Simulation summary

| compound | space group | system | method | remark | ρ(300 K) [μΩ cm] |
|---|---|---|---|---|---|
| Mo2Al | P-3m1 | - | r²SCAN | - | 13.8 |
| WTi2ZrC4 | R3m | - | GGA-PBEsol | - | 38.5 |
| Ir3In | I4/mmm | - | GGA-PBEsol | - | 36.7 |
| ScTiB4 | P6/mmm | (2+2) SL | r²SCAN | - | 11.4 |
| LaPdZn2Si | I4mm | - | GGA-PBEsol | - | 17.6 |
| YB | R-3m | - | GGA-PBEsol | - | 29.8 |
| Mg3Pd2CuGa3 | P-62m | - | GGA-PBEsol | - | 15.1 |
| La2Ni3Ga | P-6m2 | - | GGA-PBEsol | - | 52.6 |
| Lu4CS2 | Cmmm | - | r²SCAN | - | 28.0 |
| Mg2NbPd3 | P4/mmm | - | r²SCAN | - | 15.0 |
| Zr6CB5 | P4/mmm | - | GGA-PBEsol | - | 11.2 |
| Pd2Au2Al | I4/mmm | - | GGA-PBEsol | - | 6.1 |
| Hf2In2N | R-3m | - | r²SCAN | - | 21.8 |
| Cd2Y | Fd-3m | constrained to the Mg2Y lattice | GGA-PBEsol | - | 64.3 |
| TiCu3S4 | I-42m | - | GGA-PBEsol | doubtful | 520.6 |
| Mg3Y3AgSi2 | P-62m | - | GGA-PBEsol | doubtful | 52.9 |